DFT results

| compound | case | method | remark | Bader partial charge on the copper atom [e] | sum of the Bader charges of the ligands [e] | Cu atom outward displacement [Å] | shortest Cu–surface bond length [Å] | number of bonds still linking the Cu atom to the surface |
|---|---|---|---|---|---|---|---|---|
| CuCl(110) | top Cu atom (originally bonded to 3 Cl) carrying 2 SMe2, 1.60 nm² cell | r2SCAN+rVV10 | the whole slab distorted, so it may not be the real surface | 0.58 | 0.28 | 1.80 | 2.38 | 2 |